compound; symmetry; system; experimental value; method; remark; result
tetragonal NbFe2Ni5; I4/mmm, no. 139; -; -; DFT (PBEsol); -; "D_calc 9.071 g/cm³; ⟨d_NN⟩ 2.510 Å; lattice parameter a 5.021 Å; c-axis lattice parameter 7.234 Å; mean bond length between the Nb site and its 12 nearest neighbours 2.526 Å"
rhombohedral Mn3Cu3Se8; R-3m, no. 166; spin-parallel state; -; HSE06 hybrid DFT; -; computed bandgap energy 0.00 eV
NaLiInGaS4; I-4; -; -; DFT (PBEsol); -; cell volume per atom 23.3 Å³/atom
triclinic Ag3AuCd2O8; P-1, no. 2; (010)-plane biaxial strain: -3.6%; -; DFT (PBEsol); -; cell volume per atom 11.9 Å³/atom
monoclinic VSnTaS6; Cm, no. 8; -; -; r2SCAN+D3(BJ); -; magnetization M 0.22 Bohr magnetons per atom
trigonal CuScSe2; P3m1, no. 156; -; -; PET-OMat-S (machine-learned potential); -; "Hill-averaged shear modulus G_H 29.32 GPa; Hill-averaged Young's modulus 77.23 GPa; second-order elastic constant C11 116.3 GPa; second-order elastic constant C12 48.72 GPa; second-order elastic constant C13 47.98 GPa; second-order elastic constant C33 111.9 GPa"
lonsdaleite (C); P63/mmc; -; C (diamond, Fd-3m): smallest direct gap = 7.4 eV (300 K); GW (G0W0@PBE); -; computed minimum direct band gap 6.714 eV
orthorhombic MgIn2SnN4; Pmm2, no. 25; -; -; DFT (PBEsol); without LO-TO splitting; highest-frequency Γ mode without LO–TO splitting 644 cm⁻¹
monoclinic Ta2MoWSi2C6; Cm, no. 8; (001)-plane biaxial strain: +2.4%; -; r2SCAN meta-GGA; -; "density of electronic states g(E) within roughly 0.4 eV on either side of the Fermi level 0.397 states/eV per atom; energy relative to the unstrained structure 16.02 meV atom⁻¹; average of the two in-plane principal stresses (tension taken as positive) 8.507 GPa"
tetragonal Pd5Ag2Te; I4mm, no. 107; +2.4% uniaxial strain parallel to [001]; -; r2SCAN meta-GGA; -; cell volume per atom 16.6 Å³/atom
K4Sn4As2BiSb; I4mm; -; -; r2SCAN meta-GGA; -; formation enthalpy -0.26 eV/atom
GaCoF6; R-3; +0.75% uniaxial strain along [0001]; -; v2-sregTM; -; "spin polarization ratio near the Fermi energy -99.99 %; largest atomic spin magnetic moment 3.194 μB"